First-principles data

HSE06 hybrid DFT run on ZnCd₂Se₂S (space group #36) finished: computed minimum direct band gap = 2.02 eV, computed band gap with SOC = 1.94 eV
r2SCAN meta-GGA run on Al₄MgNa₆Si₁₃O₃₆ (space group #5) finished: K0 = 138 GPa